Computed values

gaseous AsH2(OiPr)⁻, doublet, anion of: isopropoxyarsine; ωB97X-D3(BJ) (remark: the ion is at best metastable); zero-point vibrational energy (ZPVE): 2.997 eV
GeO2 glass, reaction Ge-O + H2 → Ge-H + H-O of one molecule with one Ge-O bond, single 1.77 Å bond picked for low TS energy, attacked Ge 4-fold coordinated by O, leaving O 2-fold coordinated by Ge, bond angle at that O 116°; rev-vdW-DF2 on r2SCAN+rVV10 geometries (remark: not checked against measurements; a learned potential made the glass); relative energy ΔE of the reactant complex (free gas + empty glass = 0): -0.10 eV